Relaxed structures from a DFT study of Cl on P's site in GaAl3P4 (P-43m)

They can include metastable forms and reference structures, such as a clean host or a free molecule. Learned potentials proposed many of the starting structures, and made any amorphous part.

A periodic cell (Al18ClGa6P23, charge +2), relaxed in r2SCAN:
48
Lattice="-5.4726 -5.4726 5.4726 -5.4726 5.4726 5.4726 -5.4726 0 -10.9453" pbc="T T T"
P -6.87 -1.394 -9.539
P -6.844 1.344 -6.839
Al -8.065 -2.604 -5.581
Ga -5.455 0.015 -5.451
Al -8.212 2.721 -5.458
P -6.817 -1.357 -4.071
P -9.573 1.358 -4.106
Cl -9.507 -4.028 -4.041
Al -2.757 -0.004 -2.756
Al -8.197 0.025 -2.733
Al -10.924 2.72 -2.744
Al -11.053 -2.606 -2.606
P -6.82 -4.072 -1.357
P -15.014 -1.392 -1.398
P -9.538 -1.359 -1.361
P -4.097 -1.362 -1.367
P -12.303 1.344 -1.371
P -6.837 1.379 -1.37
P -9.597 4.113 -1.37
Al -8.2 -2.738 0.025
Ga -10.907 0.015 0.012
Ga -5.486 -0.011 -0.013
Al -8.195 2.741 -0.003
P -12.306 -1.36 1.338
P -9.581 -4.087 1.372
P -6.836 -1.369 1.374
P -9.554 1.373 1.366
P -4.124 1.356 1.358
P -6.846 4.116 1.364
Al -10.946 -2.729 2.745
Al -5.458 -2.743 2.706
Al -8.198 -0.002 2.737
Al -2.771 0.014 2.731
Al -10.904 2.731 2.736
Al -5.49 2.723 2.708
Al -13.545 -0.101 2.864
P -6.864 -4.069 4.081
P -9.572 -1.365 4.095
P -4.127 -1.375 4.111
P -6.839 1.375 4.1
Ga -5.73 5.218 5.219
Al -8.246 -2.742 5.481
Ga -10.938 -0.018 5.469
Ga -5.475 0.027 5.466
Al -8.228 2.718 5.457
P -6.836 -1.373 6.811
P -9.58 1.358 6.828
Al -8.209 0.012 8.178

A periodic cell (Al18ClGa6P23), relaxed in r2SCAN:
48
Lattice="-5.4726 -5.4726 5.4726 -5.4726 5.4726 5.4726 -5.4726 0 -10.9453" pbc="T T T"
P -6.726 1.333 -6.901
Al -8.034 -2.4 -5.629
Al -8.143 2.661 -5.534
Ga -5.324 0.046 -5.446
Ga -10.516 5.143 -5.044
P -6.75 -1.24 -4.091
P -9.571 1.386 -4.098
Cl -9.468 -3.196 -3.999
Al -5.518 -2.751 -2.721
Al -8.197 0.054 -2.717
Al -11.018 2.66 -2.68
Al -5.439 2.708 -2.713
Al -11.094 -2.405 -2.558
Al -2.622 0.004 -2.616
P -4.114 -1.389 -1.37
P -9.612 4.022 -1.351
P -9.556 -1.255 -1.268
P -12.416 1.335 -1.29
P -6.819 1.368 -1.328
Al -8.18 -2.765 -0.029
Ga -5.447 -0.032 0.021
Al -8.205 2.726 0.027
Ga -10.972 0.038 0.098
P -12.289 -1.457 1.348
P -4.082 1.376 1.337
P -9.463 -4.096 1.434
P -6.832 -1.405 1.375
P -9.585 1.388 1.412
P -6.848 4.101 1.375
Al -14 -0.223 2.416
Al -8.218 -0.033 2.724
Al -2.697 0.018 2.66
Al -5.477 2.706 2.702
Al -5.495 -2.788 2.789
P -12.493 1.28 3.92
P -4.118 -1.273 4.034
P -9.559 -1.389 4.109
P -6.864 1.363 4.074
P -4.065 3.984 4.058
P -6.637 -4.211 4.315
Ga -11.044 -0.014 5.382
Al -8.147 -2.77 5.456
Ga -5.476 0.052 5.464
Al -8.254 2.691 5.461
P -6.902 -1.265 6.832
P -9.676 1.351 6.795
P -6.892 3.98 6.87
Al -8.329 0.019 8.202

A periodic cell (Al18ClGa6P23, charge +1, atomic moments summing to 0.3 μB), relaxed in r2SCAN with forces of up to 0.18 eV/Å left:
48
Lattice="-5.4726 -5.4726 5.4726 -5.4726 5.4726 5.4726 -5.4726 0 -10.9453" pbc="T T T"
P -6.879 -1.403 -9.529
P -6.848 1.355 -6.84
Al -8.051 -2.582 -5.596
Ga -5.449 0.026 -5.468
Al -8.211 2.737 -5.462
P -6.811 -1.341 -4.082
P -9.578 1.364 -4.108
Cl -9.46 -3.997 -3.991
Al -8.201 0.033 -2.74
Al -2.75 0.004 -2.749
Al -10.931 2.734 -2.739
Al -11.068 -2.583 -2.589
P -6.826 -4.074 -1.355
P -15.009 -1.4 -1.401
P -4.098 -1.359 -1.37
P -9.545 -1.343 -1.356
P -12.305 1.35 -1.371
P -6.837 1.382 -1.372
P -9.581 4.121 -1.379
Al -8.202 -2.73 0.022
Ga -10.918 0.022 0.019
Ga -5.477 -0.006 -0.013
Al -8.194 2.744 -0.003
P -9.582 -4.081 1.364
P -6.834 -1.361 1.372
P -12.314 -1.35 1.354
P -9.558 1.384 1.373
P -4.12 1.36 1.358
P -6.846 4.117 1.365
Al -10.943 -2.727 2.742
Al -5.47 -2.742 2.714
Al -8.195 0.002 2.743
Al -2.761 0.006 2.728
Al -10.915 2.738 2.74
Al -5.487 2.733 2.721
Al -13.57 -0.062 2.838
P -6.874 -4.068 4.077
P -9.575 -1.361 4.1
P -4.12 -1.375 4.101
P -6.833 1.368 4.108
Ga -5.859 5.079 5.094
Al -8.238 -2.738 5.476
Ga -10.939 -0.013 5.477
Ga -5.477 0.001 5.465
Al -8.219 2.729 5.46
P -6.846 -1.369 6.824
P -9.582 1.361 6.833
Al -8.216 0.004 8.192

A periodic cell (Al18ClGa6P23), relaxed in r2SCAN with forces of up to 0.15 eV/Å left:
48
Lattice="-5.4726 -5.4726 5.4726 -5.4726 5.4726 5.4726 -5.4726 0 -10.9453" pbc="T T T"
P -6.865 -1.394 -9.467
P -6.858 1.329 -6.805
Al -8.081 -2.627 -5.565
Al -8.218 2.732 -5.452
Ga -5.443 0.011 -5.447
P -6.827 -1.358 -4.069
P -9.587 1.357 -4.091
P -4.109 1.363 -4.077
Cl -9.408 -4.011 -3.998
Al -8.214 0.024 -2.729
Al -2.707 -0.009 -2.689
Al -10.947 2.73 -2.719
Al -5.47 2.732 -2.713
Al -11.14 -2.56 -2.535
P -14.966 -1.393 -1.371
P -6.846 1.369 -1.362
P -9.576 4.109 -1.365
P -6.842 -4.075 -1.349
P -9.558 -1.356 -1.338
P -4.114 -1.361 -1.349
P -12.304 1.337 -1.349
Al -8.22 -2.75 0.043
Ga -10.925 0.02 0.048
Ga -5.478 -0.007 0.006
Al -8.187 2.742 0.011
P -12.312 -1.366 1.378
P -6.84 -1.371 1.37
P -9.553 1.378 1.395
P -4.139 1.362 1.392
P -6.84 4.117 1.366
Al -5.482 -2.745 2.728
Al -2.768 -0.014 2.738
Al -13.585 -0.057 2.834
Al -8.189 -0.026 2.767
Al -10.92 2.738 2.759
Al -5.493 2.767 2.785
P -6.869 -4.027 4.099
P -9.591 -1.366 4.122
P -4.12 -1.388 4.119
P -6.832 1.335 4.129
Ga -6.18 4.755 4.79
Al -8.248 -2.751 5.487
Ga -10.947 -0.009 5.487
Ga -5.481 -0.026 5.478
Al -8.175 2.763 5.477
P -6.865 -1.37 6.838
P -9.581 1.37 6.831
Al -8.232 -0.002 8.207

A periodic cell (Al36ClGa12P47, charge +2), relaxed in r2SCAN:
96
Lattice="5.4726 10.9453 5.4726 5.4726 5.4726 -10.9453 -5.4726 10.9453 -5.4726" pbc="T T T"
P 1.342 15.049 -12.316
P 4.114 17.813 -12.302
Ga 5.464 21.876 -10.951
Ga 5.473 10.983 -10.943
Al 2.737 13.672 -10.937
Ga 0.002 16.421 -10.911
Al 2.733 19.147 -10.909
P 4.105 9.572 -9.606
P 1.362 12.309 -9.578
P -1.378 15.043 -9.579
P 4.098 15.045 -9.582
P 1.367 17.782 -9.562
P 4.102 20.522 -9.571
P 6.84 23.233 -9.575
Al 2.729 10.946 -8.208
Al 8.201 10.967 -8.215
Al 0.002 13.683 -8.216
Al 5.459 13.677 -8.209
Al 2.736 16.406 -8.206
Al 8.173 16.396 -8.243
Al 5.463 19.144 -8.208
Al 2.727 21.88 -8.207
Al 8.211 21.869 -8.205
Al 5.482 24.587 -8.217
Al 5.352 8.352 -8.066
P 4.097 23.258 -6.85
P 4.101 6.815 -6.848
P 1.366 9.57 -6.85
P 6.866 9.59 -6.821
P -1.377 12.288 -6.843
P 4.093 12.31 -6.848
P 1.364 15.04 -6.847
P 6.83 15.046 -6.847
P 4.093 17.784 -6.847
P 1.361 20.518 -6.842
P 6.831 20.517 -6.843
Ga 10.664 16.142 -5.751
Al -2.594 13.825 -5.591
Al 2.728 8.21 -5.469
Ga 0.032 10.948 -5.469
Ga 5.45 10.956 -5.457
Al 8.168 13.649 -5.489
Al 2.737 13.682 -5.477
Ga 0.013 16.428 -5.493
Ga 5.457 16.413 -5.481
Al 8.167 19.147 -5.463
Al 2.731 19.152 -5.482
Ga 5.465 21.889 -5.475
P 1.367 6.836 -4.108
P -1.372 9.576 -4.128
P 4.098 9.567 -4.107
P 1.382 12.31 -4.105
P 6.831 12.306 -4.096
P 4.102 15.045 -4.111
P 9.544 15.019 -4.082
P -1.349 15.062 -4.077
P 1.374 17.778 -4.112
P 6.817 17.788 -4.105
P 4.096 20.521 -4.109
Cl -4.025 12.391 -4.024
Al -0.018 19.122 -2.775
Al 2.725 21.898 -2.776
Al 2.737 5.473 -2.742
Al 0.007 8.199 -2.734
Al 5.468 8.209 -2.735
Al 2.737 10.933 -2.735
Al 0.036 13.674 -2.738
Al 5.461 13.679 -2.739
Al 2.737 16.407 -2.744
Al 8.167 16.426 -2.745
Al 5.454 19.157 -2.734
Al -2.595 10.824 -2.594
P 1.338 4.1 -1.366
P -1.381 6.845 -1.38
P 4.097 6.837 -1.379
P 1.363 9.572 -1.372
P 4.096 12.311 -1.377
P 6.834 15.048 -1.375
P 1.372 15.051 -1.369
P -1.373 17.787 -1.372
P 4.092 17.785 -1.373
P 1.389 20.492 -1.398
Al 2.736 8.204 -0.012
Ga 0.01 10.929 0.011
Ga 5.463 10.94 -0.015
Al 2.735 13.672 -0.008
Al 8.208 13.684 -0.015
Ga 5.468 16.417 -0.005
Al 2.726 19.115 0.013
P 6.838 12.315 1.347
P 1.368 6.854 1.369
P 4.097 9.574 1.359
P 1.36 12.318 1.361
P 4.101 15.045 1.36
Al 5.48 13.675 2.697
P 4.069 12.341 4.07

A periodic cell (Al36ClGa12P47), relaxed in r2SCAN:
96
Lattice="5.4726 10.9453 5.4726 5.4726 5.4726 -10.9453 -5.4726 10.9453 -5.4726" pbc="T T T"
P 1.311 15.005 -12.304
Al 2.742 19.122 -10.992
Ga 0.028 10.897 -10.926
Al 2.73 13.701 -10.944
Ga 0.01 16.43 -10.948
P 4.035 9.668 -9.606
P 1.335 12.351 -9.58
P -1.383 15.072 -9.591
P 4.099 15.074 -9.593
P 1.37 17.8 -9.584
P 4.105 20.49 -9.598
Al 2.691 11.011 -8.208
Al -0.026 13.708 -8.209
Al 5.475 13.724 -8.21
Al 2.741 16.431 -8.216
Al 5.493 19.143 -8.218
Al 2.732 21.851 -8.216
Al 5.421 24.546 -8.165
Al 5.315 8.54 -8.039
P 4.134 6.868 -6.885
P 1.356 9.6 -6.857
P 1.366 15.065 -6.856
P 6.853 9.696 -6.75
P -1.413 12.34 -6.812
P 4.093 12.352 -6.846
P 6.858 15.066 -6.839
P 4.11 17.794 -6.843
P 1.365 20.514 -6.834
P 6.877 20.483 -6.83
P 4.092 23.176 -6.807
Al -2.566 14.013 -5.63
Al 2.736 8.235 -5.498
Ga -0.004 10.957 -5.464
Al 2.727 13.701 -5.472
Al 8.194 13.673 -5.469
Ga 5.481 16.421 -5.47
Ga 0.063 16.498 -5.498
Al 8.279 19.084 -5.494
Al 2.763 19.17 -5.466
Al 2.744 24.596 -5.466
Ga 0.02 5.424 -5.444
Ga 5.448 11.025 -5.41
Ga -5.007 10.612 -5.008
P -1.359 9.533 -4.162
P 1.367 6.877 -4.136
P 4.09 9.593 -4.108
P 1.361 12.328 -4.104
P 6.845 12.333 -4.062
P 4.113 15.042 -4.108
P 9.54 14.957 -4.055
P -1.277 15.169 -4.093
P 1.411 17.806 -4.1
P 6.861 17.784 -4.103
P 4.123 20.517 -4.074
Cl -3.98 13.228 -3.98
Al -3.04 10.744 -3.039
Al 2.74 5.537 -2.781
Al 8.222 16.4 -2.752
Al 0.003 19.146 -2.752
Al 0.001 8.228 -2.744
Al 5.474 8.228 -2.747
Al 2.728 10.958 -2.734
Al -0.046 13.65 -2.732
Al 5.479 13.697 -2.71
Al 2.73 16.379 -2.74
Al 5.48 19.123 -2.728
Al 2.72 21.872 -2.725
P -1.542 12.235 -1.544
P 1.34 4.195 -1.438
P -1.387 6.868 -1.388
P 4.1 6.88 -1.379
P 1.353 9.601 -1.375
P 4.101 12.321 -1.364
P 1.348 15.018 -1.367
P 6.872 15.045 -1.351
P 4.139 17.703 -1.38
P -1.361 17.802 -1.361
P 1.418 20.429 -1.406
Ga -0.067 10.988 -0.067
Al 2.781 19.074 -0.051
Ga -0.005 5.536 -0.004
Al 2.736 8.252 0.003
Ga 5.476 10.949 0.007
Al 2.728 13.67 0.02
Ga 0.002 16.41 0.002
P 1.369 6.881 1.369
P 4.107 9.595 1.384
P 1.377 12.286 1.377
P 6.843 12.311 1.388
P 4.116 15.01 1.404
P 1.374 17.777 1.374
Al 2.74 5.527 2.74
Al 2.737 16.397 2.737
Al 2.828 10.989 2.828
Al 5.451 13.612 2.806
P 4.301 12.193 4.301

A periodic cell (Al36ClGa12P47, charge +1, atomic moments summing to 0.3 μB), relaxed in r2SCAN:
96
Lattice="5.4726 10.9453 5.4726 5.4726 5.4726 -10.9453 -5.4726 10.9453 -5.4726" pbc="T T T"
Cl 1.478 17.889 -14.936
Al 2.852 16.332 -13.564
P 1.352 15.057 -12.319
P 4.114 17.815 -12.299
Al 2.741 13.682 -10.938
Ga 0.006 16.425 -10.921
Ga 5.485 16.414 -10.931
Al 2.74 19.156 -10.91
Ga 5.468 21.884 -10.948
P 4.109 9.578 -9.593
P 1.365 12.313 -9.58
P 6.846 12.333 -9.567
P -1.372 15.05 -9.578
P 4.105 15.051 -9.577
P 1.371 17.789 -9.561
P 4.109 20.528 -9.567
Al 2.732 10.952 -8.201
Al 8.214 10.971 -8.201
Al 0.007 13.688 -8.214
Al 5.472 13.695 -8.193
Al 2.745 16.415 -8.2
Al 5.474 19.147 -8.207
Al 2.731 21.89 -8.209
Al 5.475 24.603 -8.215
Al 5.372 8.346 -8.072
P 4.103 6.831 -6.843
P 1.365 9.577 -6.844
P 6.869 9.596 -6.818
P -1.372 12.303 -6.839
P 4.102 12.315 -6.842
P 1.37 15.045 -6.844
P 6.837 15.059 -6.833
P 4.101 17.792 -6.842
P 1.373 20.524 -6.84
P 6.838 20.525 -6.842
P 4.103 23.261 -6.846
Al -2.603 13.818 -5.572
Al 2.728 8.216 -5.463
Ga 0.024 10.953 -5.464
Al 2.744 13.687 -5.47
Al 8.2 13.678 -5.473
Ga 0.019 16.43 -5.486
Ga 5.461 16.415 -5.475
Al 2.733 19.152 -5.473
Al 8.185 19.153 -5.468
Ga 5.466 21.886 -5.481
Ga 5.456 10.956 -5.448
P 1.362 6.838 -4.107
P -1.375 9.585 -4.119
P 4.098 9.572 -4.099
P 1.38 12.317 -4.099
P 6.832 12.309 -4.101
P 4.105 15.049 -4.1
P -1.348 15.067 -4.075
P 1.369 17.781 -4.11
P 6.826 17.796 -4.102
P 4.103 20.528 -4.111
P 9.533 15.016 -4.042
Al 2.735 21.899 -2.765
Al 2.741 5.479 -2.738
Al 0.006 8.21 -2.731
Al 5.473 8.215 -2.725
Al 2.74 10.943 -2.725
Al 0.03 13.683 -2.729
Al 5.47 13.68 -2.736
Al 2.737 16.416 -2.741
Al 8.18 16.427 -2.738
Al -0.003 19.153 -2.745
Al 5.456 19.16 -2.735
P 1.35 4.104 -1.364
P -1.372 6.85 -1.371
P 4.1 6.843 -1.37
P 1.366 9.577 -1.366
P 4.101 12.319 -1.37
P 1.377 15.057 -1.364
P 6.836 15.055 -1.369
P -1.364 17.79 -1.363
P 4.099 17.79 -1.37
P 1.43 20.489 -1.412
Ga 0.009 5.506 0.011
Al 2.748 8.221 0.003
Ga 5.47 10.943 -0.01
Al 2.736 13.676 0
Al 8.211 13.687 -0.016
Ga 5.462 16.412 -0.008
Al 2.73 19.132 0.003
P 4.11 9.588 1.363
P 1.365 12.316 1.365
P 6.845 12.323 1.354
P 4.102 15.052 1.366
P 1.373 17.777 1.373
Al 2.734 10.941 2.735
Al 5.476 13.68 2.712
Al 2.74 16.405 2.741
P 4.068 12.377 4.069
Ga 4.924 10.391 4.925

A periodic cell (Al18ClGa6P23), relaxed in r2SCAN:
48
Lattice="-5.4726 -5.4726 5.4726 -5.4726 5.4726 5.4726 -5.4726 0 -10.9453" pbc="T T T"
Al -8.192 -0.021 -8.205
P -9.545 -1.398 -6.827
P -6.806 1.325 -6.809
Al -8.025 -2.625 -5.574
Ga -10.911 -0.046 -5.462
Ga -5.396 0.01 -5.446
Al -8.172 2.718 -5.45
P -12.284 -1.391 -4.095
P -6.775 -1.368 -4.07
P -9.537 1.338 -4.088
Cl -9.405 -4.013 -3.963
P -12.294 4.063 -3.987
Al -13.656 -0.02 -2.731
Al -8.164 0.007 -2.724
Al -2.661 -0.023 -2.68
Al -10.897 2.716 -2.719
Al -11.041 -2.613 -2.568
P -14.921 -1.406 -1.365
P -6.802 1.36 -1.359
P -9.531 4.093 -1.355
P -9.511 -1.37 -1.334
P -4.071 -1.376 -1.342
P -12.256 1.325 -1.347
Al -8.17 -2.758 0.048
Ga -10.882 0.003 0.048
Ga -5.437 -0.019 0.009
Al -8.142 2.727 0.021
P -9.53 -4.12 1.402
P -12.269 -1.379 1.383
P -6.791 -1.383 1.378
P -4.095 1.349 1.393
P -9.509 1.36 1.398
P -6.794 4.102 1.375
Al -5.434 -2.763 2.734
Al -10.894 -2.752 2.765
Al -13.539 -0.077 2.85
Al -8.145 -0.042 2.774
Al -10.874 2.723 2.762
Al -5.448 2.75 2.793
P -6.821 -4.043 4.106
P -9.545 -1.379 4.132
P -6.787 1.317 4.136
P -12.267 1.384 4.131
Ga -6.139 4.732 4.792
Al -8.197 -2.763 5.493
Ga -10.901 -0.022 5.498
Al -8.129 2.749 5.482
P -9.53 1.353 6.838

A periodic cell (Al36ClGa12P47), relaxed in r2SCAN:
96
Lattice="5.4726 10.9453 5.4726 5.4726 5.4726 -10.9453 -5.4726 10.9453 -5.4726" pbc="T T T"
P 1.357 15.058 -12.325
Al 2.74 13.684 -10.941
Ga 0.005 16.423 -10.928
Al 2.742 19.157 -10.908
P 4.105 9.577 -9.596
P 1.363 12.304 -9.59
P -1.37 15.048 -9.582
P 4.106 15.047 -9.577
P 1.37 17.785 -9.563
P 4.109 20.524 -9.561
Al 2.733 10.947 -8.202
Al 0.01 13.685 -8.217
Al 5.475 13.695 -8.187
Al 2.747 16.414 -8.202
Al 5.48 19.138 -8.211
Al 2.726 21.893 -8.214
Al 5.456 24.61 -8.214
Al 5.359 8.349 -8.065
P 4.096 6.829 -6.843
P 1.363 9.574 -6.844
P 6.865 9.596 -6.816
P -1.371 12.303 -6.849
P 4.1 12.311 -6.843
P 1.372 15.044 -6.849
P 6.82 15.063 -6.826
P 4.099 17.792 -6.844
P 1.376 20.523 -6.843
P 6.836 20.522 -6.845
P 4.098 23.253 -6.844
Al -2.599 13.813 -5.577
Al 2.728 8.213 -5.462
Ga 0.017 10.95 -5.469
Al 2.746 13.688 -5.472
Al 8.242 13.717 -5.486
Ga 0.028 16.435 -5.482
Ga 5.456 16.414 -5.475
Al 2.73 19.147 -5.472
Al 8.193 19.143 -5.488
Ga 5.456 21.873 -5.494
Ga 5.462 10.962 -5.441
P 1.357 6.831 -4.109
P -1.378 9.583 -4.117
P 4.097 9.57 -4.099
P 1.382 12.314 -4.103
P 6.845 12.321 -4.114
P 4.102 15.048 -4.098
P -1.343 15.066 -4.08
P 1.358 17.793 -4.1
P 6.835 17.791 -4.099
P 4.107 20.521 -4.117
Cl -3.986 12.402 -3.994
P 9.55 15.036 -4.019
Al 2.738 21.875 -2.762
Al 2.742 5.473 -2.738
Al 0.005 8.21 -2.732
Al 5.475 8.216 -2.726
Al 2.741 10.941 -2.725
Al 0.038 13.684 -2.729
Al 5.473 13.675 -2.741
Al -2.723 16.441 -2.725
Al 2.732 16.421 -2.746
Al 8.183 16.401 -2.735
Al -0.012 19.189 -2.704
Al 5.455 19.153 -2.738
Al -2.631 10.874 -2.634
P 1.351 4.103 -1.364
P -1.374 6.847 -1.374
P 4.103 6.838 -1.375
P 1.369 9.572 -1.364
P -1.353 12.341 -1.353
P 4.101 12.319 -1.375
P 6.828 15.048 -1.365
P 1.386 15.053 -1.364
P -1.36 17.772 -1.36
P 4.101 17.781 -1.374
P 1.455 20.508 -1.396
Ga 0.011 5.508 0.011
Al 2.76 8.222 0.003
Ga 0.021 10.943 0.021
Ga 5.47 10.942 -0.017
Al 2.735 13.666 0.007
Al 8.208 13.681 -0.017
Ga -0.004 16.403 -0.004
Ga 5.452 16.401 -0.016
Al 2.73 19.137 -0.016
P 4.12 9.591 1.348
P 1.379 6.861 1.379
P 1.378 12.298 1.377
P 6.846 12.318 1.362
P 4.101 15.05 1.364
P 1.369 17.783 1.37
Al 5.459 13.672 2.721
Al 2.735 16.403 2.735
Al 2.772 10.928 2.773
P 4.091 12.389 4.089
Ga 4.767 10.221 4.766

A periodic cell (Al18ClGa6P23), relaxed in r2SCAN:
48
Lattice="-5.4726 -5.4726 5.4726 -5.4726 5.4726 5.4726 -5.4726 0 -10.9453" pbc="T T T"
P -6.866 -1.401 -9.525
P -9.591 -1.401 -6.823
P -6.872 1.27 -6.813
Al -8.075 -2.645 -5.543
Ga -10.93 0.004 -5.483
Ga -5.449 -0.022 -5.466
Al -8.17 2.737 -5.484
Cl -9.322 -4.087 -4.101
P -6.819 -1.353 -4.062
P -9.57 1.38 -4.112
Al -2.753 0.014 -2.758
Al -5.438 -2.717 -2.711
Al -13.638 -0.022 -2.74
Al -8.227 0.022 -2.739
Al -10.922 2.741 -2.732
Al -11.585 -2.173 -2.175
P -14.981 -1.404 -1.402
P -9.563 -1.345 -1.353
P -12.28 1.367 -1.37
P -6.844 1.375 -1.373
P -9.55 4.125 -1.395
P -6.825 -4.065 -1.35
P -4.084 -1.349 -1.35
Al -8.223 -2.73 0.017
Ga -10.901 0.027 0.033
Ga -5.48 0.005 -0.003
Al -8.18 2.756 -0.003
P -9.597 -4.091 1.362
P -12.295 -1.355 1.37
P -6.844 -1.359 1.372
P -9.549 1.418 1.39
P -4.123 1.354 1.377
P -6.831 4.132 1.365
Al -5.478 -2.736 2.721
Al -8.195 0.021 2.746
Al -2.768 -0.03 2.742
Al -5.481 2.749 2.736
Al -10.944 -2.726 2.751
Al -13.571 -0.028 2.79
P -6.883 -4.067 4.077
P -9.579 -1.35 4.102
P -6.827 1.376 4.112
Ga -5.883 5.028 5.042
Al -8.253 -2.743 5.474
Ga -10.929 0.019 5.482
Al -8.214 2.719 5.483
P -6.867 -1.345 6.749
P -9.575 1.368 6.865

A periodic cell (Al18ClGa6P23), relaxed in r2SCAN with forces of up to 0.11 eV/Å left:
48
Lattice="-5.4726 -5.4726 5.4726 -5.4726 5.4726 5.4726 -5.4726 0 -10.9453" pbc="T T T"
Al -8.293 -0.112 -8.085
P -6.959 1.346 -6.764
P -9.609 4.118 -6.806
P -9.511 -1.589 -6.623
Ga -5.396 0.007 -5.574
Ga -10.926 -0.074 -5.45
Al -8.258 2.736 -5.396
Al -7.958 -3.093 -5.105
Cl -10.494 -4.123 -4.064
P -6.71 -1.336 -4.136
P -9.594 1.338 -4.081
Al -8.142 -0.022 -2.802
Al -2.789 -0.019 -2.812
Al -5.46 2.718 -2.767
Al -10.888 2.772 -2.731
Al -11.243 -2.601 -2.573
P -9.449 4.291 -1.601
P -9.503 -1.453 -1.467
P -4.065 -1.375 -1.36
P -12.226 1.357 -1.393
P -6.827 1.357 -1.392
Ga -10.859 -0.063 -0.084
Al -8.217 2.813 -0.129
Al -8.147 -2.769 -0.023
Ga -5.476 -0.019 0
P -9.568 -4.095 1.308
P -12.245 -1.387 1.31
P -9.539 1.387 1.283
P -6.829 -1.383 1.386
P -4.115 1.305 1.429
P -6.853 4.077 1.351
Al -13.451 0.368 2.358
Al -8.21 0.009 2.705
Al -10.879 2.748 2.72
Al -5.498 2.708 2.74
Al -5.466 -2.732 2.804
P -6.967 -4.097 4.045
P -9.579 -1.382 4.09
P -6.834 1.323 4.124
P -12.222 1.385 4.101
Ga -5.887 5.202 5.248
Al -8.272 -2.759 5.514
Ga -10.953 -0.034 5.47
Al -8.269 2.64 5.483
P -6.966 -1.307 6.865
P -9.655 1.351 6.875
P -6.967 3.991 6.895
Al -8.256 0.084 8.253

A periodic cell (Al18ClGa6P23, charge +2), relaxed in HSE06:
48
Lattice="-5.4726 -5.4726 5.4726 -5.4726 5.4726 5.4726 -5.4726 0 -10.9453" pbc="T T T"
P -6.844 1.352 -6.841
Al -8.062 -2.597 -5.588
Ga -5.453 0.015 -5.459
Al -8.217 2.723 -5.458
P -6.82 -1.354 -4.076
P -9.575 1.36 -4.106
Cl -9.492 -4.013 -4.024
Al -2.764 -0.005 -2.762
Al -8.201 0.024 -2.734
Al -10.924 2.723 -2.746
Al -11.059 -2.594 -2.599
P -6.819 -4.072 -1.355
P -9.54 -1.357 -1.355
P -4.099 -1.366 -1.373
P -12.305 1.35 -1.373
P -6.842 1.377 -1.371
P -9.589 4.109 -1.374
Al -8.199 -2.737 0.027
Ga -10.914 0.018 0.017
Ga -5.481 -0.008 -0.014
Al -8.194 2.738 0.001
P -12.307 -1.368 1.345
P -9.584 -4.086 1.369
P -6.833 -1.368 1.372
P -1.397 -1.397 1.398
P -9.552 1.373 1.369
P -4.114 1.358 1.358
P -6.846 4.111 1.369
Al -5.462 -2.743 2.708
Al -8.196 -0.004 2.737
Al -2.762 0.016 2.727
Al -10.909 2.731 2.732
Al -5.491 2.713 2.705
Al -10.942 -2.733 2.75
Al -13.533 -0.107 2.871
P -6.869 -4.076 4.076
P -9.57 -1.365 4.098
P -4.12 -1.374 4.103
P -6.84 1.371 4.103
P -4.076 4.075 4.071
Ga -5.733 5.215 5.21
Al -8.241 -2.742 5.478
Ga -10.938 -0.019 5.473
Ga -5.474 0.018 5.467
Al -8.233 2.715 5.454
P -6.844 -1.371 6.82
P -9.58 1.361 6.832
Al -8.216 0.015 8.185

A periodic cell (Al18ClGa6P23, charge +1, net moment 1 μB), relaxed in HSE06 with forces of up to 0.11 eV/Å left:
48
Lattice="-5.4726 -5.4726 5.4726 -5.4726 5.4726 5.4726 -5.4726 0 -10.9453" pbc="T T T"
P -6.879 -1.406 -9.523
P -6.848 1.349 -6.844
Al -8.05 -2.582 -5.593
Ga -5.448 0.028 -5.462
Al -8.206 2.733 -5.462
P -6.812 -1.34 -4.074
P -9.578 1.367 -4.113
Cl -9.46 -3.984 -3.986
Al -8.205 0.038 -2.741
Al -2.748 0.007 -2.747
Al -10.929 2.732 -2.738
Al -11.067 -2.579 -2.582
P -6.822 -4.071 -1.359
P -15.001 -1.407 -1.405
P -4.096 -1.358 -1.371
P -12.309 1.349 -1.375
P -6.844 1.381 -1.369
P -9.583 4.123 -1.379
P -9.537 -1.341 -1.349
Al -8.199 -2.736 0.025
Ga -10.919 0.026 0.019
Ga -5.473 -0.001 -0.014
Al -8.196 2.747 -0.001
P -9.584 -4.077 1.371
P -6.835 -1.358 1.367
P -12.313 -1.35 1.354
P -9.551 1.379 1.373
P -4.117 1.359 1.363
P -6.847 4.116 1.369
Al -10.949 -2.727 2.747
Al -5.47 -2.742 2.705
Al -8.19 0.001 2.746
Al -2.768 0 2.731
Al -10.907 2.737 2.736
Al -5.487 2.733 2.722
Al -13.571 -0.059 2.837
P -6.87 -4.063 4.074
P -9.577 -1.357 4.097
P -4.127 -1.382 4.105
P -6.837 1.376 4.109
Ga -5.87 5.062 5.078
Al -8.244 -2.74 5.471
Ga -10.942 -0.012 5.479
Ga -5.481 0.006 5.463
Al -8.22 2.734 5.463
P -6.845 -1.379 6.816
P -9.578 1.357 6.832
Al -8.212 -0.002 8.185
